When Rh2TaB4 [Immm] (+1.5% [001] uniaxial strain, lateral dimensions fixed) is calculated with SevenNet-0 (machine-learned potential) (remark: doubtful: it relaxed to a cell whose proportions differ from the given one's by over 8%), the lowest optical phonon at the zone centre (negative if imaginary) is -162.9 cm⁻¹.

When IrNaCs2Cl6 [Fm-3m] (uniaxially strained by +1.6% along [110]) is calculated with r2SCAN+D3(BJ), the lowest optical phonon at the zone centre (negative if imaginary) is 50.91 cm⁻¹, the mean electronic relative permittivity is 3.112 and the long-wavelength refractive index (mean over directions) is 1.764.

When CrK2OCl5 [Cm] is calculated with HSE, the lowest optical phonon at the zone centre (negative if imaginary) is -30.55 cm⁻¹.

When chalcopyrite GaCuSe2 [I-42d] (+1% (100) biaxial strain) is calculated with optB88-vdW, the lowest optical phonon at the zone centre (negative if imaginary) is 52.04 cm⁻¹.

We ran GGA-PBEsol on AlRhRuMo5 [Pmm2] and found that its lowest optical phonon at the zone centre (negative if imaginary) is 128.0 cm⁻¹, its electron-phonon coupling constant λ is 0.411 and its electrons' mean free path at 300 K is 5.420 nm.

When ordered ZnS0.25Se0.75 [P3m1] (under biaxial strain of -1.5% in the (0001) plane, other dimensions fixed) is calculated with r²SCAN, the lowest optical phonon at the zone centre (negative if imaginary) is 43.78 cm⁻¹, the mean electronic relative permittivity is 6.061, the long-wavelength refractive index (mean over directions) is 2.462 and the birefringence (extraordinary less ordinary index) is 0.037.

When D022 Pt3V (+1% (100) biaxial strain) is calculated with MACE-MPA-0 (machine-learned potential), the lowest optical phonon at the zone centre (negative if imaginary) is 91.32 cm⁻¹.

When Sc4S [R-3m] (under 1 GPa pressure) is calculated with HSE, the lowest optical phonon at the zone centre (negative if imaginary) is 86.31 cm⁻¹.

We ran GGA-PBEsol on Nb2LuK3O8 [P-3m1] and found that its lowest optical phonon at the zone centre (negative if imaginary) is -27.35 cm⁻¹, its mean electronic relative permittivity is 3.326, its long-wavelength refractive index (mean over directions) is 1.824 and its birefringence (extraordinary less ordinary index) is 0.030.

We ran DFT-LDA on PbCs2Cl4Br2 [I4/mmm] and found that its lowest optical phonon at the zone centre (negative if imaginary) is 39.72 cm⁻¹.

When SrCa2F6 [P-31m] (+1.6% biaxial strain in the (0001) plane, other dimensions held) is calculated with r²SCAN, the lowest optical phonon at the zone centre (negative if imaginary) is 76.62 cm⁻¹.

When ZrSi3Ge4 [R3m] is calculated with GGA-PBEsol, the lowest optical phonon at the zone centre (negative if imaginary) is -34.35 cm⁻¹.

We ran r2SCAN+D3(BJ) on ZrTiTe4 [P2/m] (-2% uniaxial strain along [001]) and found that its lowest optical phonon at the zone centre (negative if imaginary) is 78.63 cm⁻¹.

When MgCo2B2 [I4/mmm] is calculated with GGA-PBEsol, the lowest optical phonon at the zone centre (negative if imaginary) is 246.8 cm⁻¹, the resistivity from phonons at 300 K (in the basal plane) is 9.718 μΩ cm, the resistivity from phonons at 300 K (along c) is 20.39 μΩ cm, the electron-phonon coupling constant λ is 0.140 and the electrons' mean free path at 300 K is 21.00 nm.

When vuorelainenite (V2MnO4) (lattice parameters set to ZnV2O4 values) is calculated with GGA-PBEsol, the lowest optical phonon at the zone centre (negative if imaginary) is -159.2 cm⁻¹.

We ran GGA-PBEsol on AuGeAs2 [C2/m] and found that its lowest optical phonon at the zone centre (negative if imaginary) is 53.67 cm⁻¹.